DFT results

compound & space group & system & functional & average volume per atom [Å³ per atom] \\
\hline
cubic HfO$_6$PbSr$_2$ & Fm$\bar{3}$m, no. 225 & external pressure of 3 GPa & DFT (r2SCAN) & 14.2 \\